Computed values

Compound & Theory & Remark & Optical relative permittivity ε$_{opt}$ & Static relative permittivity \\
\hline
a-Hf$_{0.57}$Si$_{0.35}$Sr$_{0.08}$O$_{1.92}$ & r²SCAN+rVV10 & a learned potential made the glass & 3.44 & 12.2 \\
a-Ta$_{0.39}$Nb$_{0.31}$Hf$_{0.18}$Ge$_{0.12}$O$_{2.35}$ & r²SCAN+rVV10 & a learned potential made the glass & 4.11 & 17.2 \\
a-La$_{0.54}$Hf$_{0.46}$O$_x$N$_y$ (N/(N+O) = 0.33) & r²SCAN+rVV10 & a learned potential made the glass & 5.12 & 25.5 \\
a-Ti$_{0.62}$Pb$_{0.38}$O$_{1.62}$ & r²SCAN+rVV10 & a learned potential made the glass & 5.15 & 28.2 \\
a-Al$_{0.76}$Hf$_{0.24}$O$_{1.62}$ & r²SCAN+rVV10 & a learned potential made the glass & 3.22 & 10.8 \\
a-Al$_{0.39}$Zn$_{0.35}$In$_{0.26}$O$_{1.325}$ & r²SCAN+rVV10 & a learned potential made the glass & 3.66 & 12.5 \\
a-Ti$_{0.88}$La$_{0.12}$O$_{1.94}$ & r²SCAN+rVV10 & a learned potential made the glass & 5.37 & 31.6 \\
a-Al$_{0.54}$Ti$_{0.46}$O$_{1.73}$ & r²SCAN+rVV10 & a learned potential made the glass & 4.05 & 15.7 \\
amorphous Al56Si26Hf18 oxynitride with 50% N & r²SCAN+rVV10 & a learned potential made the glass & 3.89 & 11.5 \\
a-AlO$_x$N$_y$ (N/(N+O) = 0.4) & r²SCAN+rVV10 & a learned potential made the glass & 3.43 & 8.93 \\
amorphous La52Hf48 oxide & r²SCAN+rVV10 & a learned potential made the glass & 4.21 & 22.6 \\
a-Al$_{0.39}$Hf$_{0.37}$Zr$_{0.24}$O$_{1.805}$ & r²SCAN+rVV10 & a learned potential made the glass & 4.01 & 18.2 \\
a-As$_{34}$S$_{34}$Se$_{32}$ & r²SCAN+rVV10 & a learned potential made the glass & 6.86 & 11.0 \\
a-Sn$_{0.45}$Zn$_{0.23}$Ge$_{0.21}$Si$_{0.11}$O$_{1.77}$ & r²SCAN+rVV10 & a learned potential made the glass & 3.62 & 11.8 \\
amorphous Al39Hf37Mg24 oxide & r²SCAN+rVV10 & a learned potential made the glass & 3.53 & 13.9 \\
amorphous Ge39Se53S8 & r²SCAN+rVV10 & a learned potential made the glass & 7.52 & 14.0 \\